DFT results

| Compound | Space group | Case | Theory | Remark | Result |
|---|---|---|---|---|---|
| zinc orthostannate | P4122 | C on the Sn site (C_Sn) | r²SCAN with HSE06 band edges | a further charge may be stable | only stable charge 0.00 e |
| a-InGaZnO (In:Ga:Zn = 1:1:4) | - | O atom (neighbours Zn at 1.90 Å (which has 4 O), Zn at 1.92 Å (4 O), Zn at 1.93 Å (4 O), In at 2.58 Å (6 O); 2.68 Å from the defect) at interstitial H (charge -1; as H on metal; nearest metals Zn at 1.7 Å, In at 2.0 Å, Zn at 2.8 Å, In at 3.3 Å and Zn at 3.4 Å) | r2SCAN | such values missed their lab check; a learned potential made the glass; usually not the lowest form at this charge; the sign means little, as η is near 1 | quadrupole coupling C_Q of ¹⁷O 2.52 MHz; field-gradient asymmetry η 0.92 |
| a-InGaZnO (In:Ga:Zn = 1:2:1) | - | O atom (bonded to 1 In and 2 Ga; 2.78 Å from the defect) at interstitial H (charge +1; as a hydroxyl; nearest metals Zn at 2.2 Å, Zn at 2.6 Å, Ga at 2.7 Å, Ga at 2.8 Å and In at 2.9 Å) | HSE06 on r²SCAN geometries | such values missed their lab check; a learned potential made the glass | quadrupole coupling C_Q of ¹⁷O 5.50 MHz |
| alpha-alumina | - | Ir interstitial defect (Ir_i), charge 0, spin 1/2, about C1 symmetry, nucleus: O with 3 Al at 1.81 to 1.98 Å and 1 Ir at 2.05 Å, 2.05 Å from the atom with the most spin | PBEsol on HSE06 geometries | this charge is never the stable one | isotropic ¹⁷O hyperfine coupling a -24.8 MHz; axial ¹⁷O hyperfine coupling b (A∥ = a + 2b) -10.8 MHz; quadrupole coupling eQVzz/h of ¹⁷O 2.75 MHz; net spin on the atom (in its Voronoi cell) 0.072 electrons |
| the reaction Ni(EtCp)2* + H* → Ni(EtCp)* + EtCpH* on Ni(111) | - | EtCpH: 1-ethylcyclopentadiene | RPBE//rev-vdW-DF2 | the path may rise further; only an estimate, as no saddle converged | activation barrier from the separately adsorbed reactants 0.63 eV |
| amorphous gallium zinc oxide with an atomic Ga:Zn ratio of 1:1 | - | Ga atom (bonded to 4 O at 1.81 to 1.99 Å), defect-free, quenched sample 4 | LAK on r²SCAN geometries | such values missed their lab check; a learned potential made the glass | quadrupole coupling C_Q of ⁷¹Ga 29.7 MHz |
| the reaction Cu(P(CH3)3)Cp(g) + 1/2 CH3CH(CH3)OH(g) → Cu(s) + CpH(g) + P(CH3)3(g) + 1/2 CH3C(CH3)O(g) | - | - | r²SCAN+rVV10//rev-vdW-DF2 | this method missed its lab check, putting depositions too far uphill | electronic reaction energy 0.11 eV; reaction free energy with each gas at 1 bar (200 °C) -0.66 eV; reaction free energy with each gas at 1 bar (300 °C) -0.80 eV; reaction free energy with each gas at 1 bar (400 °C) -0.93 eV |
| amorphous In-Zn oxide (In:Zn = 1:1) | - | O atom (bonded to 2 In and 2 Zn; 3.25 Å from the defect) at interstitial H (charge -1; as a hydroxyl; nearest metals Zn at 2.4 Å, Zn at 2.5 Å, Zn at 2.8 Å, Zn at 2.8 Å and Zn at 2.8 Å) | r2SCAN | not checked against measurements; a learned potential made the glass; it may ionize in a larger cell; metals trap two of the electrons, and in HSE06 such forms are almost never as stable as charge +1; without the cell's charged background, about 0.2 eV higher per unit of positive charge; with the core hole its sign may differ | initial-state O 1s binding-energy shift (relative to its element's mean in the defect-free film) 0.17 eV; initial-state O 1s binding-energy shift (relative to the same atom without the defect) 0.12 eV |
| HCOOH* → HCO* + OH* on PF3-precovered Ir(111) (2.9 PF3/nm²) | - | 1.03 nm² cell | rev-vdW-DF2 | this method missed its lab check on clean surfaces' barriers; any barrier to entering the layer is left out | energy of the transition state relative to the gas-phase reactant -0.31 eV |
| SiH2I2(ads) → SiHI2(ads) + H(ads) on Si-terminated PtSi(011), axes b < a < c, at an Cl precoverage of 6.3 nm⁻² | - | 1.58 nm² cell | RPBE//rev-vdW-DF2 | the surface itself rearranges | reverse activation barrier from the separately adsorbed products 1.03 eV; energy of the transition state relative to the gas-phase reactant 2.84 eV |
| α-cristobalite SiO2(101) slab bearing 4.9 single silanols (≡Si-OH) per square nanometer of surface | - | band of the bend of OH bonded to Si (mixed with the Si-O stretch of OH bonded to Si; the higher in wavenumber of 2 such; one mode per cell) at the reacting site after the step O-HfCl3* + HCOOH → O-HfCl2(O2CH)* + HCl (earlier: HfCl4 binds at O-H and loses Cl as HCl), 1.6 nm² cell | r²SCAN+rVV10 | such values missed their lab check in r2SCAN+rVV10; the product may have lower forms | harmonic wavenumber 1004 cm-1 |
| Be-doped InAlP2 (P-4m2, 3.12% of Al sites substituted, 3.4×10²⁰ cm⁻³) | - | ordered alloy, periodic array of neutral dopants, at the undoped r2SCAN lattice, no spin-orbit coupling | TASK on r²SCAN geometries | not checked against measurements | Fermi level below the valence band edge 0.153 eV; Fermi level below the conduction band edge 2.709 eV |
| V_O near the GeO2/Ge(001) interface | - | 0.4 Å into the amorphous GeO2 from interface 1, at a site bonded to 2 Ge | r2SCAN | one site in one model; one charge is only metastable; not converged with the cell's size; the same calculation in HSE06 missed its lab check | transition level above valence band of Ge (+2/+1) -0.38 eV; transition level above valence band of Ge (+2/0) -0.50 eV |
| polar orthorhombic (Pca21) HfO2 with Y on 6.25% of the cation sites and Mo on 3.12% of the cation sites | - | stress-free, one quasi-random Hf29Y2MoO64 cell, uniform polarization reversal through the tetragonal structure | LDA | not checked against measurements | energy of the reversed state relative to the start, with the dopants left in place -6.2 meV per formula unit; spontaneous polarization (half the charge switched along c) 56.1 μC/cm² |
| a single Ir adatom at a B step (with a triangular microfacet) of Pd(111) | - | - | transition-state theory on r²SCAN+rVV10 with PBEsol's prefactor | this method missed its lab check on barriers; the adatom is metastable, as it's lower once it enters or rearranges the surface; the slab's magnetism may be an artefact | rate per path of hopping on the terrace (25 °C) 6.7e+10 s⁻¹ |
| diamond cubic silicon | - | pair made of interstitial Si and Ge at a substitutional site (Si_i–Ge_Si), net spin 1 μB at charge +1 and 0 μB at charge 0, in a metastable form at charge +1 | DD-r²SCAN | it has rearranged away from the named sites; one charge is never the lowest (negative U); one vibration describes it poorly; from an extrapolated curve; such barriers missed their lab check, and real ones can be far lower | classical capture barrier from the configuration-coordinate curves (electron capture at charge +1) 0.46 eV; classical capture barrier from the configuration-coordinate curves (hole capture at charge 0) 0.01 eV |